DFT results

PdCoZr4 (P4/mcc, no. 124), (101) surface plane, slab thickness = 6.2 Å / SG4 / density of states within about 0.2 eV of the Fermi level 1.180 states/eV per atom
GeSi7 (R-3m, no. 166), point defect Sb_Si (next to 6 Si), 1 out of 28 / BLYP / density of states within about 0.4 eV of the Fermi level 0.460 states/eV per atom